{"compound": "Fe₅PtZnNi₃", "space_group": "P4mm, #99", "method": "N12", "density of states within about 0.2 eV of the Fermi energy [states/eV per atom]": 0.679, "spin polarization near the Fermi level [%]": -43.63, "maximum local spin moment [μB]": 2.608}
{"compound": "CoNi₃Pd₄", "space_group": "R3m, #160", "method": "EAM (force field)", "elastic stiffness coefficient c44 [GPa]": 47.58, "ν_VRH": 0.353, "vL (polycrystal) [km s⁻¹]": 4.765, "transverse acoustic velocity vT in polycrystalline form [km s⁻¹]": 2.273, "Debye temperature derived from elastic moduli [K]": 322.2}
{"compound": "HfNiGe₂", "space_group": "Pmn2₁, #31", "system": "(100) biaxial strain, ε = -1.5%", "method": "DFT-r2SCAN", "longest center-to-vertex distance in the Ge coordination polyhedron [angstrom]": 3.046, "strain perpendicular to the (100) plane [%]": 1.096}
{"compound": "Fr₃RbCu₄", "space_group": "Pmmm, #47", "system": "(001) biaxial strain, ε = -0.5%", "method": "r²SCAN+rVV10+SOC", "mean atomic volume [A^3/atom]": 37.0}
{"compound": "TiMnIrPt", "space_group": "Pmmm, #47", "method": "MACE-MPA-0 (machine-learned potential)", "ΔEf [eV per atom]": -0.69}
{"compound": "diplatinum silicide (Pt₂Si)", "space_group": "Fm3̄m, #225", "method": "DFT-PBEsol", "remark": "without LO-TO splitting", "highest-frequency Γ mode without LO–TO splitting [1/cm]": 337}
{"compound": "NbW₃S₇Se", "space_group": "P3m1, #156", "method": "rev-vdW-DF2", "mean atomic volume [A^3/atom]": 18.5}
{"compound": "SrPb₅Te₆", "space_group": "C2/m, #12", "method": "DFT-PBEsol", "electron effective mass m* [m_0]": 0.15}
{"compound": "CdGa₄P₄S", "space_group": "R3m, #160", "method": "PET-OMAD-S (machine-learned potential)", "minimum optical phonon frequency ω_min at the Γ point (imaginary modes negative) [1/cm]": 41.34}
{"compound": "CaLi₂Al", "space_group": "P6₃/mmc, #194", "method": "DFT-r2SCAN", "mean atomic volume [A^3/atom]": 22.8}
{"compound": "Ni₇AuSn₈", "space_group": "P3̄m1, #164", "method": "vdW-DF", "computed band gap Eg [eV]": 0.00}
{"compound": "C₂₆H₁₈N₄Ni", "space_group": "Cmc2₁, #36", "system": "under 1.5 GPa", "method": "DD-RSH-CAM", "computed smallest valence-to-conduction band gap at the same k-point [eV]": 2.794}
{"compound": "Ga₃Al₃Sb₂PAs₃", "space_group": "Cm, #8", "system": "ε_[100] = +3%, uniaxial", "method": "DFT-HSE06", "electron effective mass m* [m_0]": 0.25}
{"compound": "ZrAu₃", "space_group": "Pmmn, #59", "system": "(010) plane strained biaxially by +3%, remaining dimensions unchanged", "method": "DFT (LDA)", "density of states within about 0.2 eV of the Fermi energy [states/eV per atom]": 0.556}
{"compound": "Rb2Ag2SnSe4", "space_group": "C222", "method": "PBE0", "optical absorption threshold at 10 per micron [eV]": 3.389, "reflectivity at 589 nm [%]": 15.48, "optical constant n at 589 nm": 2.297, "imaginary part of the refractive index at 589 nm": 0.000, "optical constant n at 193 nm": 2.572, "imaginary part of the refractive index at 193 nm": 1.160}
{"compound": "ScAuTe₂", "space_group": "R3̄m, #166", "method": "DFT-r2SCAN", "mean atomic volume [A^3/atom]": 26.4}
{"compound": "chromium diphosphide (CrP₂)", "space_group": "P6̄m2, #187", "method": "PBEsol+DMFT", "largest paramagnetic-state d-shell local moment at long times [μB]": 0.039, "maximum instantaneous local moment of a d shell [μB]": 1.900}
{"compound": "C₂H₁₂Ga₂N₂", "space_group": "P2₁/c, #14", "system": "under 1 GPa", "method": "HSE06+D3", "computed band gap Eg [eV]": 6.01}
{"compound": "Zr₃In", "space_group": "P6₃/mmc, #194", "system": "in the Ti₃In lattice", "method": "MS1", "reflectivity at 589 nm [%]": 61.31, "optical constant n at 589 nm": 3.104, "imaginary part of the refractive index at 589 nm": 3.905, "optical constant n at 193 nm": 1.538, "imaginary part of the refractive index at 193 nm": 1.960}
{"compound": "Fe₅Pt₃", "space_group": "I4̄m2, #119", "method": "DFT-PBEsol", "ΔEf [eV per atom]": -0.11}
{"compound": "Mn2AlGa", "space_group": "P4/mmm", "method": "PET-OMat-S (machine-learned potential)", "elastic stiffness coefficient c11 [GPa]": 197.9, "elastic stiffness coefficient c12 [GPa]": -3.23, "elastic stiffness coefficient c13 [GPa]": 87.61, "elastic stiffness coefficient c33 [GPa]": 157.4, "elastic stiffness coefficient c44 [GPa]": 81.01}
{"compound": "Rb₂Sb₂OSe₃", "space_group": "P1, #1", "method": "MACE-MPA-0 (machine-learned potential)", "B0 [GPa]": 10}
{"compound": "KNaSr₂Cl₆", "space_group": "R3, #146", "method": "DFT-PBEsol", "electron effective mass m* [m_0]": 0.43}
{"compound": "In3GaP3As", "space_group": "Amm2", "method": "DFT-r2SCAN", "ΔEf [eV per atom]": -0.37}
{"compound": "BaPbAl₄O₈", "space_group": "Pm, #6", "method": "DFT-r2SCAN", "computed smallest valence-to-conduction band gap at the same k-point [eV]": 4.796}
{"compound": "Na₂CoSnSe₄", "space_group": "I4̄, #82", "method": "MACE-MPA-0 (machine-learned potential)", "remark": "doubtful: it relaxed to a cell whose proportions differ from the given one's by over 8%", "elastic stiffness coefficient c44 [GPa]": 11.42, "largest normal-mode wavenumber at the simulation cell's Brillouin-zone center [1/cm]": 205.3, "ν_VRH": 0.381, "vL (polycrystal) [km s⁻¹]": 2.878, "transverse acoustic velocity vT in polycrystalline form [km s⁻¹]": 1.260, "Debye temperature derived from elastic moduli [K]": 138.6}
{"compound": "CdSiH₆", "space_group": "R3̄, #148", "method": "DFT-r2SCAN", "volumetric mass density [g/cm3]": 3.219, "average distance from each atom to its closest neighbor [angstrom]": 1.644, "lattice parameter a [angstrom]": 4.605, "lattice parameter c [angstrom]": 12.35, "first-shell ⟨d⟩ at the H site [angstrom]": 1.596}
{"compound": "ordered Mg₀.₅Hg₀.₅Se", "space_group": "Cc, #9", "method": "DFT-HSE06", "volumetric mass density [g/cm3]": 5.710, "average distance from each atom to its closest neighbor [angstrom]": 2.598, "lattice parameter a [angstrom]": 14.88, "lattice parameter b [angstrom]": 8.545, "lattice parameter c [angstrom]": 7.437, "interaxial angle β in the conventional cell [deg]": 109.6}
{"compound": "Na₂RuBr₆", "space_group": "R3̄, #148", "system": "in the Ag₂RuBr₆ lattice", "method": "r²SCAN+rVV10", "average distance from each atom to its closest neighbor [angstrom]": 2.572, "average Na-site bond length (6 nearest neighbors) [angstrom]": 2.886}
{"compound": "NbMo₄Co", "space_group": "F4̄3m, #216", "method": "DFT-HSE06", "remark": "not the ground state", "magnetization M [Bohr magnetons per atom]": 0.54}
{"compound": "Pt5Ag", "space_group": "P-62m", "method": "DFT-PBEsol", "remark": "without LO-TO splitting", "highest-frequency Γ mode without LO–TO splitting [1/cm]": 188}
{"compound": "Cd₂SnSiAs₄", "space_group": "Ama2, #40", "method": "vdW-DF3-opt2", "computed band gap Eg [eV]": 0.00}